r2SCAN+rVV10//rev-vdW-DF2 run on the reaction TiCpCl3* → TiCl3* + (Cp)* on Si-terminated C54-TiSi2(111) precovered with 8.8 Si per nm², 1.36 nm² cell (remark: the same calculation in rev-vdW-DF2 missed its lab check on clean surfaces' barriers; it binds differently on the clean surface) finished: energy of the transition state less that on the clean surface, both relative to the gas = 0.50 eV
r2SCAN+rVV10 run on TiSi₂O₆ (amorphous), one NH3 molecule, at one cell's bottleneck, in a ring of 5 Ti, 7 Si and 12 O atoms, centred 1.95 Å from the nearest atom of the undisturbed glass, closest contact H to O 2.20 Å, at the transition state (remark: a learned potential made the glass; a lower path may be missing) finished: Bader charge of the molecule = 0.06 e, longest bond length in the molecule = 1.021 Å, largest displacement of an atom of the glass = 0.79 Å, strain energy of the glass = 0.80 eV
a collision-limit estimate on r2SCAN-D4//PBE0-D3(BJ) run on the gas-phase reaction VO(OiPr)3 → VO(OiPr)2 + OiPr (remark: not checked against measurements) finished: log10 of an upper bound on the high-pressure rate constant in s⁻¹ (200 °C) = -20.2, log10 of an upper bound on the high-pressure rate constant in s⁻¹ (300 °C) = -12.9, log10 of an upper bound on the high-pressure rate constant in s⁻¹ (400 °C) = -7.7
r2SCAN meta-GGA run on Mo substituting on the Cu site at the (211) twin interface in the θ phase CuAl₂, most stable solute configuration, Γ = 1/0.74 atoms/nm² finished: shortest Mo-Cu distance from the solute = 2.50 Å, shortest Mo-Al distance from the solute = 2.52 Å, Voronoi volume of the Mo solute = 13.5 Å³
LAK on r2SCAN geometries run on amorphous In-Ga-Zn oxide (In:Ga:Zn = 3:1:1), O atom (bonded to 3 In; 3.86 Å from the defect) at interstitial H (charge +1; as a hydroxyl; nearest metals In at 2.5 Å, Ga at 2.6 Å, In at 2.7 Å, In at 2.7 Å and In at 2.7 Å) (remark: such values missed their lab check; a learned potential made the glass) finished: quadrupole coupling C_Q of ¹⁷O = 4.93 MHz
B3LYP-D4/C-PCM run on first transition state for cleavage of the Si-N bond in the silicon nitride cluster model SiF₃-NHSiH₃ by aqueous HF₂⁻, 2 further explicit waters, etchant at 1 mol/L, associative path; at this point: Si-F forms and H transfer finished: Si-N distance (bond to the leaving group) = 1.669 Å, magnitude of the imaginary frequency = 56 cm-1, Si-F distance (forming bond) = 2.729 Å, angle between the forming bond and the bond to the leaving group = 79 degrees
LAK on r2SCAN geometries run on a-In-Ga-O (cation ratio In:Ga = 1:2), In atom (bonded to 5 O at 2.05 to 2.16 Å), quenched, defect-free, sample ID 6 (remark: such values missed their lab check, which had only other elements; a learned potential made the glass) finished: quadrupole coupling C_Q of ¹¹⁵In = 79 MHz
harmonic transition-state theory on rev-vdW-DF2 run on reaction of adsorbed NH₃ with adsorbed chlorine to form adsorbed NH₂ and adsorbed HCl on Al/Cu-terminated η2-CuAl(001), with cell axes ordered b < c < a (remark: this method missed its lab check on barriers; a lower minimum lies just before the saddle) finished: log10 of the forward rate constant in s⁻¹ (200 °C, per site at unit coverages) = -4.9, log10 of the forward rate constant in s⁻¹ (300 °C, per site at unit coverages) = -1.9, log10 of the forward rate constant in s⁻¹ (400 °C, per site at unit coverages) = 0.2
r2SCAN with semicore states run on a-Ga-Zn-O (cation ratio Ga:Zn = 1:2), O atom (bonded to 1 Ga and 3 Zn at 1.88 to 2.22 Å), quenched, defect-free, sample ID 6 (remark: such values missed their lab check; a learned potential made the glass) finished: quadrupole coupling C_Q of ¹⁷O = -2.64 MHz
r2SCAN meta-GGA run on ZnCu (space group Pm-3m), (111) cleavage, interlayer spacing 0.84 Å at the cut, Zn termination on one face and Cu on the other finished: rigid separation energy (at a rigid opening of 1.4 Å) = 2.246 J/m², rigid separation energy (at a rigid opening of 1.9 Å) = 2.807 J/m², rigid separation energy (at a rigid opening of 2.6 Å) = 3.256 J/m², rigid separation energy (at a rigid opening of 3.6 Å) = 3.512 J/m², rigid separation energy (rigidly separated, far apart) = 3.596 J/m²
PBEsol on r2SCAN+rVV10 geometries run on vacuum-separated Hf₀.₅Zr₀.₅O₂ (-111) slab containing 6 cation layers and constructed from the monoclinic structure (space group P21/c), Hf and Zr in alternate planes, with 2 H2O taken up on each face, doped with 2 Y for Hf and 1 O vacancy per 44 Å² cell, dopants in the outermost cation layer at the face with the higher vacuum level before doping (remark: not checked against measurements) finished: solution energy (taking up bixbyite Y2O3 and giving off monoclinic HfO2) = -0.157 eV per Y
PBE0-D3(BJ)/SMD//B3LYP-D4 run on Ge–Ge bond scission in GeH(OH)₂-GeH₃ (Ge cluster model) by aqueous OH⁻ in the presence of N(CH₃)₄⁺, 3 more waters included explicitly, 1 mol dm⁻³ etchant with its components already associated, proceeds associatively (remark: this method missed its lab check) finished: Gibbs energy of the product complex relative to the separated reactants (25 °C) = 4.8 kJ/mol
r2SCAN meta-GGA run on amorphous multicomponent oxide with In, Ga and Zn cations in a mole ratio of 2:1:3, In atom (bonded to 5 O; 3.26 Å from the defect) at interstitial H (charge -1; as a hydroxyl; nearest metals Zn at 2.4 Å, Ga at 2.4 Å, In at 2.6 Å, In at 2.8 Å and Zn at 3.0 Å) (remark: such values missed their lab check, which had only other elements; a learned potential made the glass; metals trap two of the electrons, and in HSE06 such forms are almost never as stable as charge +1) finished: quadrupole coupling C_Q of ¹¹⁵In = 309 MHz, field-gradient asymmetry η = 0.67
DD-r2SCAN run on ZB GaAs, Ga_As-Si_As, most stable configuration of each charge state finished: relaxation volume (charge -1, Fermi level at the valence band top) = 5.4 Å³, relaxation volume (charge -1, Fermi level at the conduction band bottom) = -12.9 Å³, slope of the formation energy with tensile biaxial strain in the (001) plane (charge -1, Fermi level at the valence band top, minimum over orientations) = -48 meV/%, slope of the formation energy with tensile biaxial strain in the (001) plane (charge -1, Fermi level at the valence band top, maximum over orientations) = 10 meV/%, slope of the formation energy with tensile strain under uniaxial stress along [110] (charge -1, Fermi level at the valence band top, minimum over orientations) = -47 meV/%, slope of the formation energy with tensile strain under uniaxial stress along [110] (charge -1, Fermi level at the valence band top, maximum over orientations) = 54 meV/%
r2SCAN+rVV10 run on amorphous InGaZnO4 with 6.9 OH per nm², band of the O-H stretch of OH bonded to Ga (one mode per cell) at the reacting site before the step O-SiH3* + H2O → O-SiH2(OH)* + H2 (earlier: SiH3(NiPr2) binds at O-H and loses NiPr2 as HNiPr2), 1.2 nm² cell (remark: such values missed their lab check in r2SCAN+rVV10; one small patch, and a learned potential made the glass) finished: harmonic wavenumber = 3804 cm-1, anharmonic wavenumber (Morse estimate) = 3619 cm-1, harmonic wavenumber with D in place of H = 2769 cm-1
rev-vdW-DF2 run on WSe₂ (6 ML, layer sequence AbA BcB AbA BcB AbA BcB), atomic planes listed from the bottom, A/B/C for anions and a/b/c for cations (remark: not checked against measurements; sensitive to the choice of valence shells) finished: interlayer binding energy (per interface) = 22.49 meV/Å²
RPBE//r2SCAN+rVV10 run on fluorinated α-Al2O3(0001), with 10.2 F per nm², ligand transfer F* + TiCl4 → Cl* + TiFCl3, which hands Cl to a top Al atom (originally bonded to 2 O and 2 F; already with 2 Cl in place of as many F), 1.37 nm² cell (remark: not checked against measurements; the starting surface has a lower form) finished: adsorption energy before reaction (negative if bound) = 0.23 eV
r2SCAN+rVV10 run on Ca/Ge co-doped rocksalt AlN with 16.7% Ca and 16.7% Ge on the cation sites, zero pressure, one Al₃₂Ca₈Ge₈N₄₈ SQS finished: volume per cation site = 19.07 Å³
r2SCAN+rVV10 run on hydroxylated hexagonal La2O3(0001), with 10.0 OH per nm², O atom (in CH4AlO; bonded to H and Al, and to La of the surface; accepting 2 H bonds from O) of the adsorbed product of the step O-AlMe2* + H2O → O-AlMe(OH)* + CH4 (earlier: AlMe3 monomer binds at O-H and loses Me as CH4), coverage 0.83 per nm² (remark: one of several forms of this termination; the surface is metastable, as it has a lower form; the product may have lower forms) finished: bond length O-H = 0.96 Å, bond length O-Al = 1.79 Å, bond length O-La (to the surface) = 2.83 Å, shortest hydrogen-bond length from H to its acceptor (accepted from O) = 2.04 Å, height above the adsorbate-free surface's top heavy atom = 1.0 Å
r2SCAN with HSE06 band edges + a hydrogenic model with r2SCAN's band mass run on ordered In₀.₂₅Al₀.₇₅P (space group P-43m), Mg_In, atomically ordered alloy (remark: the host's gap may be too narrow; this method missed its lab check) finished: transition level above valence band (0/-1) = 0.14 eV, transition level below conduction band (0/-1) = 2.26 eV
PBEsol on HSE06 geometries run on monoclinic ZrO₂, Ga_Zr-Nb_Zr, charge +1, spin 1/2, about C1 symmetry, nucleus: Zr with 7 O at 2.04 to 2.27 Å, 2.27 Å from the atom with the most spin (remark: a lower, rearranged state exists) finished: quadrupole coupling eQVzz/h of ⁹¹Zr = -31.5 MHz, net spin on the atom (in its Voronoi cell) = -0.012 electrons
rev-vdW-DF2 run on reaction Ni(CH2CHCH2)(Cp)* → Ni(CH2CHCH)(Cp)* + H* on Ni-terminated δ-Ni2Si(100) (axes b < a < c) precovered with 5.7 CH3 per nm², A = 1.05 nm² (remark: the layer rearranges into a higher form than its reference, and a lower one may exist) finished: C-H distance in the transition state (breaking bond) = 1.83 Å, magnitude of the transition state's imaginary frequency (rigid slab) = 715 cm-1, net Bader charge on the adsorbate in the transition state = -0.35 e, zero-point correction to the forward barrier = -0.19 eV
a collision-limit estimate on CCSD(T)//PBE0-D3(BJ) run on gas-phase reaction Ti(tBu)(OMe)3 → Ti(OMe)3 + tBu (remark: not checked against measurements) finished: log10 of an upper bound on the high-pressure rate constant in s⁻¹ (200 °C) = -3.4, log10 of an upper bound on the high-pressure rate constant in s⁻¹ (300 °C) = 0.8, log10 of an upper bound on the high-pressure rate constant in s⁻¹ (400 °C) = 3.8
HSE06 hybrid DFT run on w-AlN, C_N-Hf_Al, most stable configuration of each charge state (remark: not checked against measurements) finished: relaxation volume (charge -1, Fermi level at the valence band top) = 13.5 Å³, relaxation volume (charge -1, Fermi level at the conduction band bottom) = 6.5 Å³, slope of the formation energy with tensile biaxial strain in the (001) plane (charge -1, Fermi level at the valence band top) = -429 meV/%, slope of the formation energy with tensile strain under uniaxial stress along [100] (charge -1, Fermi level at the valence band top, minimum over orientations) = -156 meV/%, slope of the formation energy with tensile strain under uniaxial stress along [100] (charge -1, Fermi level at the valence band top, maximum over orientations) = -145 meV/%
rev-vdW-DF2 run on bilayer of SnSSe (S-Sn-Se from the bottom) on SnSSe (Se-Sn-S from the bottom) midway between AcB CaB and AcB AbC stacking, atomic planes listed from the bottom, A/B/C for anions and a/b/c for cations (remark: not checked against measurements; sensitive to the choice of valence shells) finished: energy relative to AcB CaB stacking = 22.86 meV per unit cell, interlayer spacing between the facing atomic planes = 3.014 Å
r2SCAN ΔSCF run on alpha-quartz GeO2 (space group P3121), Ti on Ge's site, charge 0, atom: Ge with 4 O at 1.74 to 1.76 Å, 3.2 Å from the defect (remark: such values missed their lab check) finished: core-level Ge 2p binding-energy shift (relative to the perfect crystal) = -0.14 eV, initial-state part of the Ge 2p shift (relative to the perfect crystal) = -0.09 eV, final-state (screening) part of the Ge 2p shift (relative to the perfect crystal) = -0.05 eV
harmonic transition-state theory on rev-vdW-DF2 run on step MoO(OH)Cl₂* → MoOCl₂* + OH* on the tetragonal polymorph of MoSi₂, (110) facet, Mo/Si-terminated (remark: this method missed its lab check on barriers) finished: log10 of the forward rate constant in s⁻¹ (200 °C) = 4.7, log10 of the forward rate constant in s⁻¹ (300 °C) = 6.0, log10 of the forward rate constant in s⁻¹ (400 °C) = 6.9, log10 of the backward rate constant in s⁻¹ (300 °C, per site at unit coverages) = 7.3
PBEsol ΔSCF on r2SCAN+rVV10 geometries run on clean (0001) surface of cobalt, surface Co atom (bonded to 9 Co, and to Si of the adsorbate; level with the adsorbate-free surface's top heavy atom) beside reacted SiMe3(NHSiMe3) (split into C5H16NSi2 (on Co) and CH3 (on Co)), surface coverage 0.68 nm⁻² (remark: its lab check passed, but had no case like this; its calibration, in a metal, may not carry over; other products may be lower; about the mean of a spin-split line) finished: core-level Co 2p3/2 binding energy (from the Fermi level, calibrated to one measured line) = 778.28 eV
r2SCAN+rVV10 run on 6-layer stack of BN in Ab Bc Ca Bc Ca Bc stacking, atomic planes listed from the bottom, A/B/C for anions and a/b/c for cations finished: lattice constant (fixed at the lone layer's) = 2.498 Å, electrostatic potential step (vacuum above minus below) = 123.6 mV, out-of-plane 2D polarization (positive upward) = 1.094 pC/m
rev-vdW-DF2//r2SCAN+rVV10 run on SnF₄ (bulk) (space group I4/mmm), etch reaction SnF4(s) + 2 H2O(g) → SnF2(OH)2(g) + 2 HF(g) (remark: only r2SCAN+rVV10 has a lab check's verdict) finished: overall reaction energy per atom removed = 1.88 eV
ωB97M-V/SMD//B3LYP-D4 run on first intermediate in the aqueous cleavage of the Si-N bond of Si(OSiH3)(NH2)2-NHSiH3 (a cluster model of silicon oxynitride) by HO2⁻ (keeping its O-O bond), 3 further explicit waters, etchant at 1 mol/L, associative path; at this point: adduct finished: Si-N Wiberg bond order (bond to the leaving group) = 0.74, intrinsic atomic orbital charge on the central Si = 1.72 e, intrinsic atomic orbital charge on the leaving N = -1.17 e
r2SCAN+rVV10 on r2SCAN geometries run on β-Si₃N₄(0001) (6.0 NH₂, 6.0 NH per nm²) after NH₂ → F exchange at 4.0 per nm², one impact of a neutral 25 eV Ar atom, normal incidence, impact line 1.43 Å from a F atom 0.2 Å below the top and 1.64 Å from a H atom 0.8 Å below the top, slab at 0 K, at peak force on the projectile (remark: not checked against measurements; one trajectory, not a mean) finished: potential energy (relative to the slab at rest and the projectile far away) = 11.23 eV